DFT results

## Na4SnSe4 (P-421c)
r²SCAN results
calculated band gap: 2.02 eV
experiment: Na4SnSe4 (tetragonal): band gap 2.17 eV (single crystal)

## Tm2S3 (Pnma, orthorhombic)
HSE06+D3 results
remark: 4f levels left out
calculated band gap: 1.22 eV
experiment: Tm2S3 (cubic): band gap 2.43 eV

## α-SrGe(PO4)2
an optimally tuned hybrid (PBE-based, with a spin-orbit correction) results
calculated excess of the least direct gap over the band gap, by the optimally tuned hybrid: 0.24 eV

## PdPtBi2 (P-3m1), (10-11) surface
r²SCAN results
surface energy: 0.64 J/m2

## Gd3YTa12O36 (Cm)
r²SCAN results
remark: the magnetic order is undecided
net magnetic moment: 0.13 μB/atom

## Rb2Be2Si2O7 (Pnn2, orthorhombic)
r²SCAN results
calculated band gap: 5.10 eV

## Cu2Nb8O21 (C2/m, monoclinic), Cu vacancy defect
the study of a defect in DD-RSH-CAM (with r²SCAN's lattice and size correction) results
defect's acceptor level by DD-RSH-CAM, above the valence-band top: 2.31 eV
defect's deepest level by DD-RSH-CAM, from the nearer band edge: 0.88 eV

## ZrNb5C4(100) (C2/m, monoclinic)
r²SCAN results
surface energy: 2.11 J/m2

## CsNd2CuS4 (Cmcm, orthorhombic), carriers: holes
HSE06 with spin-orbit coupling where it matters, averaged at 300 K, over all directions results
remark: without spin-orbit coupling
mean hole mass in HSE06: 2.05 mₑ

## FeGa2(PO4)3(10-1) (C2, monoclinic)
r²SCAN+U results
ionization energy: 7.97 eV

## LiMg2InTe4 (I-42m, tetragonal)
HSE results
volume: 33.7 Å³/atom

## Cs2ZrTe3O12 (R-3m, rhombohedral)
r²SCAN+rVV10 results
formation energy: -1.85 eV/atom